| Formula | System | Theory | Remark | ΔE‡ for permeation from the upper-side physisorbed minimum [eV] |
|---|---|---|---|---|
| one CO molecule on free-standing monolayer h-BN with a 16-atom hole (four rings, fused as in pyrene) whose 10 rim atoms each carry one H | the relaxed defect's two sides differ, and one is called the upper | RPBE-D3(0) on r2SCAN+rVV10 geometries | r2SCAN+rVV10 missed its lab check on the few such cases measured; partly strain, at r2SCAN+rVV10's lattice constant; this method shows no barrier at that structure | -0.007 |